Calculated properties

* ZrSSe, 2D slab: vdW-DF2 valence band maximum below the vacuum level 6.21 eV
* InGaSeTe (space group R3m): LDA CBM effective mass 0.06 m_e
* vacancy-ordered double perovskite Rb2SnBr6 (space group Fm-3m), -1.5% biaxial strain in the (110) plane: PBE0@PBE calculated Eg^dir 2.901 eV
* CaLa4HgSe8 (space group I-4): PET-OMat-S (machine-learned potential) (remark: without LO-TO splitting) highest-frequency Γ mode without LO–TO splitting 181 cm⁻¹